First-principles data

## Sn5Se6 (C2/m)
r2SCAN+rVV10 results
calculated band gap Eg: 0.00 eV